DFT results

We ran DFT-HSE06 on an Al_Mg center in MgZnS₂ (space group Pmc2₁) and found that its transition level above valence band (+1/0) is 3.82 eV and its transition level below conduction band (+1/0) is 0.06 eV.
We ran DFT-r2SCAN on the (010) surface plane of V₃SiC (space group Cmcm) (top layer a half layer of Si, then 2 V) and found that its surface energy is 2.6 J/m2.
We ran DFT-r2SCAN on the (112̄0) surface plane of TlMo₃Se₃ (space group P6₃/m) (top layer Se (out of MoSe), then Se, Mo (out of MoSe) and Se) and found that its outer atoms move out from slab middle (Se) is -0.02 Å.
When the (010) surface plane of Pd₅Se (space group C2/m) (top layer Pd₅Se, then Pd₅Se) is calculated with DFT-r2SCAN, the tensile surface stress averaged over directions is 2.1 N/m.
When AgHgSbSe₂ (space group P2₁/m) is calculated with r²SCAN+rVV10, the nearest neighbours (Sb–Se) is 2.56 Å, the nearest neighbours (Ag–Se) is 2.72 Å and the nearest neighbours (Ag–Hg) is 2.77 Å.
We ran DFT-HSE06 on a V_S center in KDyS₂ (space group R3̄m) (remark: further charges may be stable; 4f levels left out) and found that its transition level above valence band (+2/+1) is 1.99 eV, its transition level below conduction band (+2/+1) is 1.23 eV, its transition level above valence band (+1/0) is 2.86 eV and its transition level below conduction band (+1/0) is 0.36 eV.
We ran DD-RSH-CAM on a V_Mg center in Ba₂Mg(BO₃)₂ (space group R3̄m) and found that its transition level above valence band (+2/0) is 1.10 eV, its transition level below conduction band (+2/0) is 7.36 eV, its transition level above valence band (0/-1) is 1.88 eV, its transition level below conduction band (0/-1) is 6.59 eV, its transition level above valence band (-1/-2) is 2.13 eV and its transition level below conduction band (-1/-2) is 6.34 eV.
When Si on In's site next to Si on In's site in zinc-blende InP (space group F-43m) is calculated with DFT-HSE06 (remark: shallow levels aren't counted), the only stable charge is 2 e.
When an Al_Mg center in Mg₃V₂O₈ (space group R3̄m) is calculated with DFT-HSE06, the transition level above valence band (+1/0) is 4.24 eV and the transition level below conduction band (+1/0) is 0.74 eV.
When the (105) surface of Y5PdAl4 (space group P4/mmm) (ending in Y5PdAl4 over Y5PdAl4) is calculated with DFT-r2SCAN, the surface energy is 1.1 J/m2.
We ran DFT-r2SCAN on the (011̄2) surface plane of 3R-AgNiO₂ (top layer O, then AgNi) and found that its tensile surface stress averaged over directions is 2.6 N/m.
When a Li_Ca center in α-CaSiN₂ (8c position, (x, y, z) = (0.24, 0.51, 0.57)) is calculated with DD-RSH-CAM (remark: further charges may be stable), the transition level above valence band (0/-1) is 0.81 eV and the transition level below conduction band (0/-1) is 4.64 eV.
When the (001) surface of MgIr4ZnGa2 (space group P4/mmm) (ending in MgGa over 2 Ir) is calculated with DFT-r2SCAN, the work function is 2.4 eV.
We ran DFT-r2SCAN on the (101) surface of CaPtCuSi2 (space group I-4m2) (ending in Ca over Pt) and found that its work function is 2.2 eV.
When the (101̄0) surface plane of TmCd₂ (space group P6/mmm) (top layer Cd, then Tm) is calculated with DFT-r2SCAN, the surface energy is 1.3 J/m2.
When the (011) surface plane of BaMoO₃(SeO₃) (space group P2₁/c) (top layer O, then a half layer of O and O) is calculated with DFT-r2SCAN, the surface energy is 0.5 J/m2.